{"formula": "VGeP", "sg": "P4/nmm", "xc": "vdW-DF-cx", "density of states within about 0.2 eV of the Fermi energy [states/eV per atom]": 0.310}
{"formula": "Zr₂Ta₂Cu", "sg": "I4/mmm", "xc": "r2SCAN", "density of states within about 0.2 eV of the Fermi energy [states/eV per atom]": 1.075, "direction-averaged Drude plasma frequency [eV]": 4.656, "basal-plane Drude plasma energy ħω_p [eV]": 5.071, "ħω_p,c [eV]": 3.689, "directionally averaged resistivity–mean free path product [10⁻¹⁶ Ω m²]": 9.717, "ρλ figure of merit for basal-plane transport [10⁻¹⁶ Ω m²]": 8.068}
{"formula": "BaLaAg₂Zn₂", "sg": "P3̄m1", "xc": "PBEsol", "density of states within about 0.2 eV of the Fermi energy [states/eV per atom]": 0.727, "Hill-averaged shear modulus G_H [GPa]": 14.25, "VRH Young's modulus [GPa]": 38.77, "elastic stiffness constant C11 [GPa]": 76.06, "elastic stiffness constant C12 [GPa]": 48.05, "elastic stiffness constant C13 [GPa]": 34.88}
{"formula": "TiNi2Al3", "sg": "P4/mmm", "case": "on the lattice of CoNi2Al3", "xc": "HSE06", "density of states within about 0.2 eV of the Fermi energy [states/eV per atom]": 0.261}
{"formula": "Ta₂Ti₂GeSi", "sg": "P4mm", "xc": "vdW-DF-cx", "density of states within about 0.2 eV of the Fermi energy [states/eV per atom]": 0.581}
{"formula": "TaNbNi", "sg": "Ima2", "xc": "HSE06", "density of states within about 0.2 eV of the Fermi energy [states/eV per atom]": 0.786}
{"formula": "NbAl", "sg": "P2₁/m", "xc": "rev-vdW-DF2", "density of states within about 0.2 eV of the Fermi energy [states/eV per atom]": 0.569, "avg. Fermi velocity v_F [10⁵ m/s]": 3.930}
{"formula": "La₂ScSn₂", "sg": "Immm", "case": "on the lattice of La2ScGe2", "xc": "HSE06", "density of states within about 0.2 eV of the Fermi energy [states/eV per atom]": 0.619}